DFT results

crystal & space group & case & theory & remark & electron affinity χ from a semilocal functional [eV] & ionisation potential from a semi-local functional [eV] \\
\hline
ordered Ba$_{0.2}$Sr$_{0.8}$O(31$\bar{2}$) surface & C2/m & - & r2SCAN+rVV10 & - & 0.53 & 3.88 \\
BiMg2FeO6 & R3 & (11-20) surface & r2SCAN+rVV10 & from the mean of two faces 0.3 eV apart; a learned potential puts a cut that couldn't be used 0.22 J/m² lower & 4.99 & 6.21 \\
Ca$_{2}$In$_{2}$S$_{5}$(0001) surface & P$\bar{3}$m1 & - & r2SCAN+rVV10 & - & 4.82 & 5.91 \\
zinc-blende BePo(110) surface & - & - & r2SCAN & - & 2.88 & 4.85 \\
ordered CdTe$_{0.75}$Se$_{0.25}$(010) surface & Pmm2 & - & r2SCAN+rVV10 & - & 4.40 & 5.46 \\
YZnAsO(102) surface & P4/nmm & - & r2SCAN+rVV10 & - & 2.65 & 4.27 \\
Ba$_{2}$SrWO$_{6}$(11$\bar{1}$) surface & C2/m & - & r2SCAN+rVV10 & from the mean of two faces 1.2 eV apart; about 0.9 eV more on a face of like energy & 1.65 & 4.96 \\
NiTeO$_{4}$(11$\bar{1}$) surface & P2$_{1}$/c & - & r2SCAN+U+rVV10 & - & 6.36 & 8.14 \\